Computed values

According to PBEsol, Ti at the Rh Σ3 (112)[11̄0] symmetric tilt GB (fcc) (areal solute density 1/0.71 nm⁻²) (remark: the same calculation in r2SCAN missed its lab check) has an impurity segregation energy from substitutional solution in bulk rhodium, energetically most favourable site (negative if bound) of -0.09 eV.
According to r2SCAN, Zn at the Rh(111)/α-Al₂O₃(0001) coincidence interface with Al-terminated α-Al₂O₃ (1 solute per 0.75 nm², 3:1 surface unit cell match, twist angle 30°, Al₂O₃ strain -2.2% and -2.2%) (remark: not checked against measurements; an idealized interface, with no sites tried inside the Al2O3; the cell's two interfaces act on each other across the thin layer; the host has moments that may be an artifact) has an impurity segregation energy from substitutional solution in bulk rhodium, energetically most favourable site (negative if bound) of -0.29 eV.
According to r2SCAN, Ni at the Rh/TaN coincidence phase boundary, (111) plane of Rh against the Ta-terminated (0001) plane of WC-type TaN (solute in place of Rh, 1.3 Å away from the interface plane, areal density one solute per 1.00 nm², 16:13 cell matching, rotation angle 13.9°, TaN in-plane strains of 1.5% and 1.5%) (remark: not checked against measurements; an idealized interface, with no sites tried inside the TaN) has a segregation energy relative to a substitutional site in bulk Rh (negative = favorable segregation) of -0.19 eV.
At the r2SCAN level, Ta at the Rh/β-Si₃N₄ coincidence phase boundary, (111) plane of Rh against (0001) plane of β-Si₃N₄ (most open Rh site substituted (one solute per 1.56 nm²), 25:3 commensurate cells, misorientation 30°, Si₃N₄ strains 2% and 2%) (remark: not checked against measurements; an idealized interface, with no sites tried inside the Si3N4) shows a segregation energy relative to a substitutional site in bulk Rh (negative = favorable segregation) of 0.22 eV.
At the r2SCAN level, Ag at the Rh(111)/3C-SiC(111) coincidence interface with Si-terminated SiC (most open Rh site substituted (one solute per 0.75 nm²), 4:3 commensurate cells, misorientation 30°, SiC strains 0.7% and 0.7%) (remark: not checked against measurements; an idealized interface, with no sites tried inside the SiC) shows a segregation energy relative to a substitutional site in bulk Rh (negative = favorable segregation) of -0.21 eV.